r²SCAN gives a dangling bond on a Ge atom back-bonded to three O atoms near the interface between nitrided GeO2 and Ge(001) (5.1 Å into the amorphous GeO2 from interface 1, total charge 0, reaction: Ge• + H2 → Ge-H + H) (remark: one path at one site in one model; a doubtful saddle; no saddle lies above both ends; not checked against measurements) a barrier for the forward reaction of 0.97 eV.
LC-ωPBE gives a Ga dangling bond (backed by three N) near the interface of Al2O3 on Al0.25Ga0.75N(0001) (0.9 Å into the Al0.25Ga0.75N from interface 1, the Ga face, (0001), of Al0.25Ga0.75N against Al2O3, total charge 0, reaction: Ga• + H2 → Ga-H + H) (remark: one path at one site in one model; not checked against measurements) a barrier for the forward reaction of 0.58 eV.
r²SCAN predicts that a trivalent carbon defect bonded to three silicon atoms near the interface of SiO2 on the polar faces of 4H-SiC (0.8 Å into the 4H-SiC from interface 2, the C face, (000-1), of 4H-SiC against SiO2, total charge 0, reaction: C• + H2 → C-H + H) (remark: one path at one site in one model; the H2 is bound to the site; the released atom ends up bonded, not free; the start is hardly a minimum; the same calculation in HSE06 missed its lab check) has a barrier for the forward reaction of 0.00 eV and a ΔE_rxn of -0.92 eV.
r²SCAN predicts that oxygen vacancy near the a-SiO2/a-InGaZnO4 interface (0.1 Å into the amorphous SiO2 from interface 2, total charge +2, reaction: H in the O vacancy + H on a nearby anion → the vacancy + H2) (remark: one path at one site in one model; a doubtful saddle; no saddle lies above both ends; not checked against measurements) has a barrier for the forward reaction of 1.86 eV and a reverse energy barrier of 0.00 eV.
RPBE predicts that three-coordinated Si defect (2 × Si, 1 × O neighbors) near the interface of Si(001) with a SiO2/HfO2 stack, SiO2 next to the Si (0.5 Å into the Si from interface 4, the lower (001) face of Si against SiO2, total charge 0, reaction: Si-F → bare Si + F in a nearby bond) (remark: one path at one site in one model; the bonds that change differ from those named; not checked against measurements) has a barrier for the forward reaction of 2.54 eV, a reverse energy barrier of 0.48 eV and a ΔE_rxn of 2.06 eV.
RPBE predicts that oxygen vacancy near the a-Al2O3/a-InGaZnO4 interface (2.4 Å into the amorphous InGaZnO4 from interface 1, total charge 0, reaction: the O vacancy + H2 → 2 H on its cations) (remark: one path at one site in one model; the H2 is bound to the site; may include a change elsewhere in the stack; the start is hardly a minimum; the reactants have a lower arrangement; not checked against measurements) has a barrier for the forward reaction of 0.01 eV and a ΔE_rxn of -1.38 eV.
HSE06 predicts that oxygen vacancy near the a-Al2O3/a-InGaZn4O7 interface (1.0 Å into the amorphous InGaZn4O7 from interface 1, total charge +1, reaction: H in the O vacancy → the vacancy + H on a nearby anion) (remark: one path at one site in one model; not checked against measurements) has a barrier for the forward reaction of 1.77 eV, a reverse energy barrier of 1.57 eV and a ΔE_rxn of 0.20 eV.
HSE06 predicts that a Si dangling bond (backed by two Si and one O) near the interface of HfO2 on Si(001) (0.4 Å into the Si from interface 1, the upper (001) face of Si against HfO2, total charge 0, reaction: Si• + H2O → Si-OH + H) (remark: one path at one site in one model; the released atom ends up bonded, not free; an end point may not be fully relaxed; more than one step, with one saddle converged; the path dips below its start; not checked against measurements) has a barrier for the forward reaction of 0.60 eV.
r²SCAN gives oxygen vacancy near the a-HfO2/a-Al2O3 interface (0.1 Å into the amorphous Al2O3 from interface 1, total charge +1, reaction: H in the O vacancy → the vacancy + H on a nearby anion) (remark: one path at one site in one model; not checked against measurements) a barrier for the forward reaction of 2.44 eV, a reverse energy barrier of 0.19 eV and a ΔE_rxn of 2.26 eV.
r²SCAN+rVV10 predicts that a Si dangling bond back-bonded to three O atoms near the Si(001)/SiO2 interface, model 2 (2.6 Å into the amorphous SiO2 from interface 1, total charge 0, reaction: Si-H + H2O → Si-OH + H2) (remark: one path at one site in one model; not checked against measurements) has a barrier for the forward reaction of 1.78 eV.
HSE06 gives host O atom near the interface of a-HfO2 on a-In2O3 (3.2 Å into the amorphous HfO2 from interface 1, total charge +1, reaction: O-H → H on another O, sought towards the channel's middle) (remark: one path at one site in one model; not checked against measurements) a barrier for the forward reaction of 0.47 eV, a reverse energy barrier of 0.87 eV and a ΔE_rxn of -0.41 eV.
r²SCAN+rVV10 predicts that oxygen vacancy near the a-HfO2/a-InGaZn4O7 interface (2.9 Å into the amorphous InGaZn4O7 from interface 2, total charge 0, reaction: the O vacancy + H2 → 2 H on its cations) (remark: one path at one site in one model; the reactants have a lower arrangement; not checked against measurements) has a barrier for the forward reaction of 0.42 eV and a ΔE_rxn of -0.98 eV.
HISS gives regular network Si-O bond near the interface of a-SiO2 with an a-La2O3 overlayer (2.7 Å into the amorphous SiO2 from interface 1, total charge 0, reaction: Si-O + H2O → Si-OH + H-O) (remark: one path at one site in one model; more than one step, with one saddle converged; not checked against measurements) a barrier for the forward reaction of 0.04 eV and a reverse energy barrier of 1.85 eV.
HISS gives the •Si≡O3 defect near the interface of SiO2 on Si-strained Si0.75Ge0.25(001) (3.6 Å into the amorphous SiO2 from interface 2, total charge 0, reaction: Si-H + HF → Si-F + H2) (remark: one path at one site in one model; not checked against measurements) a barrier for the forward reaction of 1.88 eV.
HSE06 gives oxygen vacancy near the a-HfO2/a-InGaZnO4 interface (6.3 Å into the amorphous InGaZnO4 from interface 1, total charge +2, reaction: H in the O vacancy + H on a nearby anion → the vacancy + H2) (remark: one path at one site in one model; the H2 is bound to the site; a doubtful saddle; no saddle lies above both ends; not checked against measurements) a barrier for the forward reaction of 1.62 eV.
r²SCAN gives an O vacancy near the interface of amorphous SiO2 on rutile SnO2(101) (0.3 Å into the rutile SnO2 from interface 1, total charge +1, reaction: H in the O vacancy → the vacancy + H on a nearby anion) (remark: one path at one site in one model; not checked against measurements) a barrier for the forward reaction of 0.92 eV, a reverse energy barrier of 0.03 eV and a ΔE_rxn of 0.89 eV.
RPBE gives a near-interface Si dangling-bond defect (two Ge neighbors, one Si neighbor) in HfO2/SiO2/strained Si0.75Ge0.25(001) (lattice-matched in plane to Si) (0.6 Å into the Si0.75Ge0.25 from interface 4, the lower (001) face of Si0.75Ge0.25 against SiO2, total charge 0, reaction: Si• + NH3 → Si-NH2 + H) (remark: one path at one site in one model; the bonds that change differ from those named; the released atom ends up bonded, not free; not checked against measurements) a barrier for the forward reaction of 1.24 eV, a reverse energy barrier of 0.42 eV and a ΔE_rxn of 0.82 eV.
r²SCAN gives oxygen vacancy near the a-ZrO2/a-SiO2 interface (1.2 Å into the amorphous ZrO2 from interface 1, total charge 0, reaction: the O vacancy + H2 → 2 H on its cations) (remark: one path at one site in one model; the bonds that change differ from those named; the H2 is bound to the site; may include a change elsewhere in the stack; not checked against measurements) a barrier for the forward reaction of 0.07 eV, a reverse energy barrier of 1.64 eV and a ΔE_rxn of -1.57 eV.
r²SCAN predicts that an O vacancy near the interface of SiO2 on the polar faces of Al0.25Ga0.75N (1.0 Å into the amorphous SiO2 from interface 1, the metal face, (0001), of Al0.25Ga0.75N against SiO2, total charge +1, reaction: H in the O vacancy → the vacancy + H on a nearby anion) (remark: one path at one site in one model; not checked against measurements) has a barrier for the forward reaction of 1.92 eV, a reverse energy barrier of 0.07 eV and a ΔE_rxn of 1.85 eV.
HSE06 gives oxygen vacancy near the a-HfO2/a-InGa3Zn2O8 interface (1.0 Å into the amorphous HfO2 from interface 1, total charge +2, reaction: H in the O vacancy + H on a nearby anion → the vacancy + H2) (remark: one path at one site in one model; the H2 is bound to the site; the reactants have a lower arrangement; not checked against measurements) a barrier for the forward reaction of 0.61 eV.
r²SCAN+rVV10 gives a Si dangling bond (backed by three Si) near the interface of Al2O3 on Si(001) (0.9 Å into the Si from interface 1, the upper (001) face of Si against Al2O3, total charge 0, reaction: Si-H + H2O → Si-OH + H2) (remark: one path at one site in one model; a route with other bond changes is lower; not checked against measurements) a barrier for the forward reaction of 1.61 eV and a reverse energy barrier of 1.90 eV.
HISS gives an N dangling bond (backed by two Si) near the interface of Si3N4 on the polar faces of Al0.25Ga0.75N (3.3 Å into the amorphous Si3N4 from interface 1, the metal face, (0001), of Al0.25Ga0.75N against Si3N4, total charge 0, reaction: N• + H2 → N-H + H) (remark: one path at one site in one model; not checked against measurements) a barrier for the forward reaction of 0.37 eV, a reverse energy barrier of 0.97 eV and a ΔE_rxn of -0.60 eV.
r²SCAN predicts that host O atom near the interface of a-HfO2 on a-In3GaZn2O8 (1.1 Å into the amorphous HfO2 from interface 1, total charge +1, reaction: O-H → H on another O, sought towards the channel's middle) (remark: one path at one site in one model; an end point may not be fully relaxed; not checked against measurements) has a barrier for the forward reaction of 1.06 eV, a reverse energy barrier of 0.47 eV and a ΔE_rxn of 0.59 eV.
RPBE gives a normal As-As bond close to the interface between Al2O3 and the As-terminated In0.5Ga0.5As(001) surface (1.2 Å into the In0.5Ga0.5As from interface 1, the upper As-terminated (001) face of In0.5Ga0.5As against Al2O3, total charge 0, reaction: among the atoms of As-As + H2, a step that breaks As-As and H-H and forms As-H and As-H) (remark: one path at one site in one model; a more direct path may be much lower; not checked against measurements) a barrier for the forward reaction of 0.98 eV and a reverse energy barrier of 0.58 eV.
HSE06 gives oxygen vacancy near the a-HfO2/a-SiO2 interface (2.0 Å into the amorphous HfO2 from interface 1, total charge 0, reaction: among the atoms of the O vacancy + H2, a step that breaks Hf-H, Hf-O, Hf-H, Hf-O, Hf-O and Hf-H and forms Hf-O, Hf-H, Hf-O, Hf-O, Hf-O, Hf-O, Hf-H, Hf-H and O-Si) (remark: one path at one site in one model; a more direct path may be much lower; may include a change elsewhere in the stack; the start differs between HSE06 and r2SCAN; not checked against measurements) a barrier for the forward reaction of 0.29 eV.
HSE06 predicts that a Ga dangling bond (backed by three As) near the interface of HfO2 on GaAs(110) (1.0 Å into the GaAs from interface 2, the lower (110) face of GaAs against HfO2, total charge +1, reaction: Ga-H + H in a bond of the channel → bare Ga + H2) (remark: one path at one site in one model; the bonds that change differ from those named; not checked against measurements) has a barrier for the forward reaction of 1.08 eV, a reverse energy barrier of 0.73 eV and a ΔE_rxn of 0.35 eV.
r²SCAN predicts that an N dangling bond (backed by two Si) near the interface of Si3N4 on the polar faces of GaN (2.4 Å into the amorphous Si3N4 from interface 2, the N face, (000-1), of GaN against Si3N4, total charge +1, reaction: N-H + H on an anion → bare N + H2) (remark: one path at one site in one model; a lower spin state wasn't relaxed; not checked against measurements) has a barrier for the forward reaction of 3.77 eV and a reverse energy barrier of 1.71 eV.
HSE06 predicts that V_O near the a-Al2O3/bixbyite-In2O3(001) interface (2.4 Å into the bixbyite In2O3 from interface 1, total charge 0, reaction: the O vacancy + H2 → 2 H on its cations) (remark: one path at one site in one model; not checked against measurements) has a barrier for the forward reaction of 0.43 eV.
r²SCAN+rVV10 gives a near-interfacial As-centered dangling bond (back-bond atoms: 2 Ga) in Al2O3-covered, As-terminated GaAs(001) (0.7 Å into the GaAs from interface 1, the upper As-terminated (001) face of GaAs against Al2O3, total charge 0, reaction: among the atoms of As• + H2O, a step that breaks O-H and forms As-H and Al-O) (remark: one path at one site in one model; a more direct path may be much lower; the reactants have a lower arrangement; not checked against measurements) a barrier for the forward reaction of 0.37 eV.
r²SCAN gives a Si dangling bond (backed by three Si, a model of the Pb1 centre) near the interface of Si4O5N2/Si(001) interface (1.0 Å into the Si from interface 2, total charge 0, reaction: Si-H → bare Si + H on a nearby anion) (remark: one path at one site in one model; the same calculation in HSE06 missed its lab check) a barrier for the forward reaction of 1.91 eV.
r²SCAN predicts that a Ge dangling bond backed by two Ge atoms and one Si atom near the interface of SiO2 on Si0.25Ge0.75(001) at its own lattice constant (0.5 Å into the Si0.25Ge0.75 from interface 2, total charge 0, reaction: Ge• + H2 → Ge-H + H) (remark: one path at one site in one model; the released atom ends up bonded, not free; the reactants have a lower arrangement; the same calculation in HSE06 missed its lab check) has a barrier for the forward reaction of 0.25 eV and a ΔE_rxn of -0.68 eV.
HSE06 gives host O atom near the interface of a-Al2O3 on a-InGa3Zn2O8 (2.8 Å into the amorphous InGa3Zn2O8 from interface 2, total charge +1, reaction: O-H → H on another O, sought towards the channel's middle) (remark: one path at one site in one model; not checked against measurements) a barrier for the forward reaction of 0.37 eV.